First-principles data

Within r2SCAN meta-GGA, CaCuN (P42/mmc) is found to have an isochoric specific heat at 298 K of 0.539 J/(g K).
NaZnP (P4/nmm) was studied in r2SCAN meta-GGA, where its isochoric specific heat at 298 K equals 0.586 J/(g K).